Calculated properties

bare Ru(0001), reaction [C4H9S]* + AlMe3 → Me* + [C4H9S]AlMe2* (AlMe3 = trimethylaluminium) at a full inhibitor layer of butanethiol (bound by BuSH → C4H9S* + ½ H2; 5.7 per nm²), less one molecule per cell,, 1.57 nm² cell by r²SCAN+rVV10 → Bader charge of the reacting Ru atom at the transition state -0.33 e, Bader charge of the reacting S atom at the transition state -0.42 e, Bader charge of the reacting Al atom at the transition state 2.21 e, Bader charge of the reacting C atom at the transition state -0.39 e